Computed values

At the r²SCAN level, Mg2SeS (space group I-42d) shows an elastic constant (C11) of 69.0 GPa, an elastic constant (C12) of 47.6 GPa, an elastic constant (C13) of 47.7 GPa, an elastic constant (C33) of 68.7 GPa, an elastic constant (C44) of 29.0 GPa and an elastic constant (C66) of 28.7 GPa.